Calculated properties

hexagonal boron nitride, C_B-N_B pair, at the measured lattice, charge 0, spin 1/2, about C1 symmetry, nucleus: C with 3 N at 1.28 to 1.42 Å, part of the defect, 2.89 Å from the atom with the most spin | HSE06 | isotropic ¹³C hyperfine coupling constant: 4.49 MHz | anisotropic ¹³C HFC A_aniso (A∥ = A_iso + 2A_aniso): 3.59 MHz | local spin population from Voronoi analysis: 0.032 electrons | s contribution to the site's PAW-sphere spin magnetisation: 0.001 electrons | p-projected spin magnetization within the atom's PAW sphere: 0.019 electrons
amorphous Ga-Zn oxide (Ga:Zn = 2:1), O atom (bonded to 3 Ga; 2.85 Å from the defect) at an O vacancy (charge 0; the missing O was bonded to 2 Ga and 1 Zn; nearest metals Ga at 1.4 Å, Ga at 1.7 Å, Zn at 2.3 Å, Ga at 3.1 Å and Ga at 3.1 Å) | HSE06 on r2SCAN geometries (remark: such values missed their lab check; a learned potential made the glass) | ¹⁷O quadrupolar coupling constant C_Q: 6.26 MHz